DFT results

simulation model 2 of a non-crystalline HfO₂ layer over non-crystalline SiO₂, Hf atom (bonded to 6 O at 1.92 to 2.39 Å; 0.7 Å into the amorphous HfO2 from the interface) in a stack
functional: r2SCAN ΔSCF on HSE06 geometries
remark: atoms' shifts narrowly missed their lab check; one small model of the interface; the frozen core made Hf's shifts 21% too large in test molecules
core-level Hf 4f binding-energy shift (relative to the mean line inside the amorphous HfO2): 0.06 eV

monoclinic hafnium oxide (#14), Hf self-interstitial (Hfᵢ), charge +4, atom: Hf with 7 O at 1.96 to 2.36 Å and 1 Hf at 2.67 Å, bonded to the defect's own Hf
functional: PBEsol ΔSCF on r2SCAN geometries
remark: such values missed their lab check, which had only other elements; the frozen core may make Hf's shifts 10 to 20% too large
core-level Hf 4f binding-energy shift (relative to the perfect crystal): 0.87 eV